Computed values

[HSE03] ordered Cd0.6Hg0.4S0.4Te0.6(0 1 0) surface in Cm, #8, 8.8 Å film: electron affinity χ = 4.1 eV
[DFT-PBEsol] RbTlBr3 in R-3, #148, neutral Tl vacancy (site 2 of 2), 40-atom cell, from the pure elements: formation energy = 1.7 eV